Calculated properties

With HSE06, we obtain for a SrNiSi2(10-10) slab (space group R-3m) (film thickness 4.5 Å) (remark: doubtful) a density of states within about 0.2 eV of the Fermi level of 0.339 states/eV per atom. Calculations on a thin film exposing the (100) face of TiPt5 (≈10 Å thick, Pt → Ir substitution at the outermost Pt sites) with HISS yield a work function of 5.41 eV. Calculations on HgSb2SeSCl2 (space group Cm) with PBEsol yield a volume of 26.9 Å³ per atom. Calculations on HgZnTe2 (space group I-42d) with HSE06 yield a calculated widest gap near the Fermi level of 0.957 eV and a calculated gap between filled and empty levels of 0.957 eV.